First-principles data

gas-phase reaction RhCl(PF3)2 + H2 → RhH(PF3)2 + HCl / CCSD(T)//PBE0-D3(BJ) (remark: not checked against measurements) / ΔH_rxn at 298 K 88.0 kJ/mol
the gas-phase insertion AlH(CH3)2 + SiCl2 → Al(SiHCl2)(CH3)2 / r2SCAN-D4//ωB97X-D3(BJ) / ΔrH(298 K) -157.4 kJ/mol
gas-phase ligand exchange Ru(Me-amd)2(CO)2 + BH3 → RuH(Me-amd)(CO)2 + BH2N(C(CH3)(NCH3))(CH3), Me-amd: N,N'-dimethylacetamidinate / ωB97M-V//ωB97X-D3(BJ) (ωB97X-V for some structures) (remark: not checked against measurements) / ΔrH(298 K) -77.9 kJ/mol / Gibbs free energy of reaction at 100 °C and 1 bar -97.0 kJ/mol / Gibbs free energy of reaction at 200 °C and 1 bar -103.1 kJ/mol / Gibbs free energy of reaction at 300 °C and 1 bar -109.3 kJ/mol / Gibbs free energy of reaction at 400 °C and 1 bar -115.6 kJ/mol
RhH(CO)4 + SiH2 → Rh(SiH3)(CO)4 (insertion, gas phase) / r2SCAN-D4//ωB97X-D3(BJ) (remark: the same calculation in ωB97M-V missed its lab check on transition metals' reaction enthalpies) / ΔrH(298 K) -292.3 kJ/mol
gas-phase reaction SeEt2 → SeHEt + C2H4 / ωB97M(2)//PBE0-D3(BJ) (remark: not checked against measurements) / ΔH_rxn at 298 K 96.5 kJ/mol
the gas-phase reaction OsCp2 + NH3 → OsCp(NH2) + CpH / PBE0-D3(BJ) (remark: not checked against measurements) / ΔH_rxn at 298 K 297.4 kJ/mol / ΔrS(298 K, 1 bar) 75 J/(mol K)
gas-phase reaction HfCl4 + cyclo[OSiH2OSiH2OSiH2] → Hf(OSiH2OSiH2OSiH2Cl)Cl3, second reactant: a molecular model of a siloxane ring of three Si; surface modeled: silica / ωB97M-V//ωB97X-D3(BJ) (remark: not checked against measurements; the new group bends back onto the metal, which a surface may not allow) / ΔrH(298 K) -34.5 kJ/mol / Gibbs free energy of reaction at 100 °C and 1 bar 21.9 kJ/mol / Gibbs free energy of reaction at 200 °C and 1 bar 37.5 kJ/mol / Gibbs free energy of reaction at 300 °C and 1 bar 52.8 kJ/mol / Gibbs free energy of reaction at 400 °C and 1 bar 68.0 kJ/mol
gas-phase reaction BCl2(NEtMe) → BCl2(NHMe) + C2H4 / ωB97M-V//PBE0-D3(BJ) (remark: not checked against measurements) / ΔH_rxn at 298 K 78.8 kJ/mol / ΔrG (298 K, 1 bar) 30 kJ/mol / ΔrG (500 K, 1 bar) -4 kJ/mol / ΔrG (700 K, 1 bar) -38 kJ/mol
gas-phase oxidative addition Ru(CH3)Cp(CO) + NH3 → RuH(CH3)(NH2)Cp(CO) / PBE0-D3(BJ)//ωB97X-D3(BJ) (remark: the same calculation in ωB97M-V missed its lab check on transition metals' reaction enthalpies; a species has a lower, rearranged form) / ΔrH(298 K) 13.0 kJ/mol
the gas-phase reaction SnH3(iBu) → SnH2 + isobutane / CCSD(T)//PBE0-D3(BJ) (remark: not checked against measurements) / ΔH_rxn at 298 K 52.0 kJ/mol
the gas-phase reaction SiMe3(NEtMe) → SiMe3(NHMe) + C2H4 / ωB97M-V//PBE0-D3(BJ) (remark: not checked against measurements) / ΔH_rxn at 298 K 75.9 kJ/mol / ΔrG (298 K, 1 bar) 25 kJ/mol / ΔrG (500 K, 1 bar) -11 kJ/mol / ΔrG (700 K, 1 bar) -46 kJ/mol
the gas-phase reaction Al(C2H5)Cl2 → Al(CH2)Cl2 + CH3 / PBE0-D3(BJ) (remark: not checked against measurements) / ΔrH(298 K) 344.4 kJ/mol / entropy change of the reaction at 298 K and 1 bar 159 J/(mol K)
gas-phase reaction CH2C(OH)CHCO → CH2C(CH)OH + CO / rev-vdW-DF2//PBE0-D3(BJ) (remark: not checked against measurements; a species has a lower, rearranged form) / ΔrH(298 K) 314.7 kJ/mol
gas-phase reaction Ti(NMe2)3(OMe) → TiH(NMe2)3 + HCHO / PBE0-D3(BJ) (remark: not checked against measurements) / ΔH_rxn at 298 K 253.8 kJ/mol / ΔrS(298 K, 1 bar) 130 J/(mol K)
gas-phase reaction BMe2(OiPr) → BHMe2 + Me2CO / ωB97M-V//PBE0-D3(BJ) (remark: not checked against measurements) / ΔH_rxn at 298 K 193.1 kJ/mol / ΔrG (298 K, 1 bar) 139 kJ/mol / ΔrG (500 K, 1 bar) 101 kJ/mol / ΔrG (700 K, 1 bar) 65 kJ/mol
gas-phase reaction Hf(OtBu)4 + H2S → Hf(OtBu)3(SH) + tBuOH / PBE0-D3(BJ) (remark: not checked against measurements) / ΔH_rxn at 298 K 30.3 kJ/mol / ΔrS(298 K, 1 bar) 11 J/(mol K)